OH-terminated α-cristobalite SiO2(101) with 4.9 single Si-OH groups per nm², band of the O-H stretch of hydrogen-bonded OH bonded to Si (2 modes per cell) at the reacting site after the step O-MoCl4* + N2H4 → O-MoCl3(NHNH2)* + HCl (earlier: MoCl5 binds at O-H and loses Cl as HCl), 1.6 nm² surface cell by rev-vdW-DF2 (remark: not checked against measurements; the product may have lower forms) => IR intensity per cell with the field normal to the surface 300 km/mol
Ru(0001) with 0.25 ML of O in hcp hollows, (2×2), band of the bend of CH bonded to two C and Pt (mixed with the C-C stretch of CH bonded to two C and Pt; antisymmetric deformation of CH3 bonded to Pt; the highest in wavenumber of 5 such; one mode per cell) at the reacting site after the step Pt(MeCp)Me3 → C9H15Pt* + H* (Pt(MeCp)Me3 dissociates at a C-H bond of the ring's methyl), 1.0 nm² surface cell by rev-vdW-DF2 (remark: not checked against measurements; the product may have lower forms) => IR intensity per cell with the field normal to the surface 6.1 km/mol
clean Ge(001)-2×1, band of the symmetric Si-Cl stretch of Cl bonded to Si (one mode per cell) at the reacting site after the step SiH2Cl2(g) → SiHCl2* + H* (at the two atoms of one dimer (bare Ge and bare Ge)), 2.6 nm² cell by rev-vdW-DF2 (remark: not checked against measurements; the product may have lower forms) => IR intensity per cell with the field normal to the surface 37 km/mol
clean Si(111)-2×2 with adatoms, band of the antisymmetric Ge-H stretch of GeH3 bonded to Si (4 modes per cell) at the reacting site after the step Ge2H6(g) → GeH3* + GeH3* (at an adatom and the nearest rest atom (bare Si and bare Si)), 1.5 nm² cell by GGA-PBEsol (remark: not checked against measurements; the product may have lower forms) => IR intensity per cell with the field normal to the surface 0.3 km/mol
amorphous HfO2 surface carrying 6.7 × 10¹⁴ OH/cm², band of the bend of OH bonded to two Hf (the 4th highest in wavenumber of 4 such; one mode per cell) at the reacting site before the step O-H* + HfCl4 → O-HfCl3* + HCl, 1.2 nm² surface cell by rev-vdW-DF2 (remark: not checked against measurements; one small patch, and a learned potential made the glass; less sure, as it couples to atoms that were held) => IR intensity per cell with the field normal to the surface 24 km/mol
β-Si3N4(0001) surface terminated with 6.0 NH2 and 6.0 NH per nm², band of the Si-N stretch of NH bonded to Hf and Si (one mode per cell) at the reacting site after the step N-H* + Hf(MeCp)2Me(OMe) → N-Hf(MeCp)2(OMe)* + CH4, 1.5 nm² surface cell by r²SCAN+rVV10 (remark: not checked against measurements; the product may have lower forms) => IR intensity per cell with the field normal to the surface 160 km/mol
amorphous InGaZnO4 surface carrying 6.9 × 10¹⁴ OH/cm², band of the symmetric Si-H stretch of SiH2 bonded to two O (one mode per cell) at the reacting site after the step O-SiH3* + H2O → O-SiH2(OH)* + H2 (earlier: SiH3(NiPr2) binds at O-H and loses NiPr2 as HNiPr2), 1.2 nm² surface cell by r²SCAN+rVV10 (remark: not checked against measurements; one small patch, and a learned potential made the glass; the product may have lower forms) => IR intensity per cell with the field normal to the surface 4.4 km/mol
H-passivated Si0.5Ge0.5(100)-2×1 surface with one H atom per dimer atom, band of the symmetric C-H stretch of CH2 bonded to C and N (one mode per cell) at the reacting site after the step Si-H* + Hf(NEtMe)4 → Si-Hf(NEtMe)3* + HNEtMe, 1.2 nm² surface cell by GGA-PBEsol (remark: not checked against measurements; one random arrangement of the alloy; the product may have lower forms) => IR intensity per cell with the field normal to the surface 13 km/mol
clean Mo(110), band of the symmetric stretch of H bonded to Mo and Si (mixed with the antisymmetric stretch of H bonded to Mo and Si; 2 modes per cell) at the reacting site after the step SiH3(NiPr2) → SiH3* + NiPr2*, 1.1 nm² surface cell by GGA-PBEsol (remark: not checked against measurements; the product may have lower forms) => IR intensity per cell with the field normal to the surface 9.7 km/mol
pristine bixbyite In2O3(111), band of the Hf-O stretch of O bonded to Hf and two In (one mode per cell) at the reacting site after the step HfCl4 → HfCl3* + Cl*, 1.8 nm² surface cell by GGA-PBEsol (remark: not checked against measurements; the product may have lower forms) => IR intensity per cell with the field normal to the surface 110 km/mol
SiC(11-20) (4H polytype, otherwise H-capped), band of the bend of SiH bonded to three C (mixed with the motion of the slab's own bonds; skeletal bend at C bonded to four Si; the 3rd highest in wavenumber of 3 such; one mode per cell) at the reacting site after the step SiH4(g) → SiH3* + H* (at two bonded surface atoms (bare Si and bare C)), 1.1 nm² surface cell by r²SCAN+rVV10 (remark: not checked against measurements; the product may have lower forms; less sure, as it couples to atoms that were held) => IR intensity per cell with the field normal to the surface 1.1 km/mol
bare β-Ga2O3(010), band of the Hf-O stretch of O bonded to two Ga and Hf (mixed with the Ga-O stretch of O bonded to two Ga and Hf; skeletal bend at Ga bonded to five O; one mode per cell) at the reacting site after the step HfCl4 → HfCl3* + Cl*, 1.4 nm² cell by GGA-PBEsol (remark: not checked against measurements; other bonds also changed, which the equation doesn't show; the product may have lower forms; rough, from few k-points) => IR intensity per cell summed over both in-plane directions 560 km/mol